Computed values

Formula; Case; Functional; Remark; Thermochemical threshold at 0 K [eV]
SnF₂(OH)⁺ + F + 2e⁻ channel in electron ionization of gaseous SnF₃(OH); -; PBE0-D3(BJ)//ωB97X-D3(BJ); not checked against measurements; 13.86
gas-phase dissociative ionization e⁻ + TiCpBr3 → TiCpBr2 + Br⁺ + 2 e⁻; -; ωB97M-V//ωB97X-D3(BJ); "not checked against measurements; far from the other functionals"; 14.35
electron-induced gas-phase heterolytic cleavage of CHF₂OCH₃ to CHF₂⁻ and OCH₃⁺ with rearrangement of the cation; parent molecule: difluoromethyl methyl ether; PBE0-D3(BJ)//ωB97X-D3(BJ); not checked against measurements; 10.96
gas-phase ion-pair formation e⁻ + InMe(iBu) → InMe⁻ + iBu⁺ (rearranged) + e⁻; -; B2GP-PLYP-D3(BJ)//ωB97X-D3(BJ); not checked against measurements; 7.27
gas-phase dissociative ionization e⁻ + TiMe4 → TiMe3 + CH3⁺ + 2 e⁻; -; r2SCAN-D4//ωB97X-D3(BJ); not checked against measurements; 12.83
the gas-phase dissociative ionization e⁻ + GaH(NH2)2 → Ga(NH2)2 + H⁺ + 2 e⁻; -; r2SCAN-D4//ωB97X-D3(BJ); not checked against measurements; 17.03
gas-phase ion-pair formation e⁻ + AlH2(OiPr) → AlH2⁻ + OiPr⁺ (rearranged) + e⁻; -; ωB97M-V//ωB97X-D3(BJ); not checked against measurements; 9.49
gas-phase dissociative electron attachment e⁻ + Ga(EtCp)Me2 → GaMe2⁻ + EtCp; -; r2SCAN-D4//ωB97X-D3(BJ); not checked against measurements; 1.88
gas-phase dissociative electron attachment e⁻ + PO(OMe)2 → PO(OMe)⁻ + OCH3; -; B2GP-PLYP-D3(BJ)//ωB97X-D3(BJ); not checked against measurements; 1.64
gas-phase dissociative ionization e⁻ + Ti(MeCp)I3 → TiI3 + MeCp⁺ + 2 e⁻; -; B2GP-PLYP-D3(BJ)//ωB97X-D3(BJ); "not checked against measurements; the double hybrid and the other functionals disagree; a ground state's spin is unsure"; 11.83
gas-phase dissociative ionization e⁻ + SiH2(SMe2) → SiH2⁺ + Me2S + 2 e⁻; -; B2GP-PLYP-D3(BJ)//ωB97X-D3(BJ); not checked against measurements; 10.05
the gas-phase dissociative electron attachment e⁻ + RuO2(OH)2 → RuO(OH)2 + O⁻; -; r2SCAN-D4//ωB97X-D3(BJ); "not checked against measurements; a ground state's spin is unsure"; 3.11
gas-phase dissociative electron attachment e⁻ + CoCl(tmeda) → Co(tmeda) + Cl⁻; tmeda: tetramethylethylenediamine; PBE0-D3(BJ)//ωB97X-D3(BJ); "not checked against measurements; a ground state's spin is unsure"; 1.53
gas-phase dissociative ionization e⁻ + P(OMe) → P⁺ + OCH3 + 2 e⁻; -; PBE0-D3(BJ)//ωB97X-D3(BJ); not checked against measurements; 13.73
gas-phase DEA reaction IrF₂Cl + e⁻ → IrFCl + F⁻; -; PBE0-D3(BJ)//ωB97X-D3(BJ); not checked against measurements; 0.11
dissociative ionization of gaseous MoHF₅ into MoHF₄ + F⁺ + 2 e⁻ by electron impact; -; CCSD(T)//ωB97X-D3(BJ); "not checked against measurements; some of this molecule's thresholds have a large triples correction"; 20.70